BaCoSiO4 (barium cobalt orthosilicate) (No. 1) was studied in r2SCAN+U, where its max. atomic moment equals 2.48 μ_B, its μ_0M_s equals 0.00 T and its energy change from FM to the most stable non-FM ordering equals -0.9 meV per magnetic atom. Within r2SCAN+rVV10, RbI3 (rubidium triiodide) (No. 205) is found to have a formation energy of -0.88 eV/atom. Experiment gives RbI3 (orthorhombic, Pnma) a formation enthalpy of -345 kJ/mol. Within r2SCAN+rVV10, NbMo3Ga3 (No. 187) is found to have a magnetic moment of 0.00 μ_B/atom. MnFeGeO4 (No. 36) (transition: Curie) was studied in r2SCAN+U fit to orders, where its Weiss constant from a fit to ordered spin states equals -54 K. GdBi3O6 (P2/c) was studied in r2SCAN+rVV10, where its magnetic moment equals 0.00 μ_B/atom. Within r2SCAN meta-GGA, Mn5Co3N (No. 123) is found to have a formation energy of -0.26 eV/atom. Within r2SCAN meta-GGA, HfNi4Si (No. 65) is found to have a density of 9.87 g/cm^3, an energy relative to the most stable decomposition products of 36 meV per atom, an E_coh per atom of 5.51 eV/atom and a total DOS at the Fermi energy of 0.59 per eV per atom. Pb3FeSb8O24 (No. 162) was studied in r2SCAN+U+rVV10, where its formation energy equals -1.60 eV/atom. Within HSE06 hybrid DFT, K3Li3As2 (No. 166) is found to have a calculated Eg of 1.55 eV. Tl2Co3O8 (No. 166) was studied in r2SCAN meta-GGA, where its formation energy equals -1.06 eV/atom. CdInCl3 (No. 62) was studied in G0W0 with the Bethe-Salpeter equation (from r2SCAN) (remark: estimated for the indirect exciton, with the direct one at 3.84 eV), where its calculated optical band gap (G0W0-BSE) equals 3.63 eV. Rb2BaOsO6 (No. 148) was studied in HSE06 hybrid DFT, where its calculated lowest direct bandgap equals 2.30 eV and its density equals 5.62 g/cm^3.